DFT results

A Ga atom (neighbours O at 1.81, 1.83, 1.83 and 1.87 Å; nearest metal Ga at 2.89 Å) in amorphous phase of In-Ga-Zn-O with 1:4:1 cation stoichiometry (defect-free, quenched sample 1) was studied in r²SCAN ΔSCF (remark: not checked against measurements; a learned potential made the glass), where its Ga 2p binding energy relative to the average for gallium in the defect-free film equals -0.01 eV.
A Ga atom (neighbours O at 1.89, 1.89, 1.92 and 2.01 Å; H at 1.75 Å; nearest metal Ga at 2.95 Å; 1.75 Å from the defect) at interstitial H (charge -1; as H on metal; nearest metals Ga at 1.8 Å, In at 2.0 Å, Zn at 2.3 Å, Ga at 2.9 Å and In at 3.2 Å) in InGaZnO4 in the amorphous phase was studied in r²SCAN ΔSCF (remark: not checked against measurements; a learned potential made the glass; usually not the lowest form at this charge; includes a lasting rearrangement of the glass; without the cell's charged background, about 0.2 eV higher per unit of positive charge), where its Ga 2p binding energy relative to the average for gallium in the defect-free film equals -0.16 eV.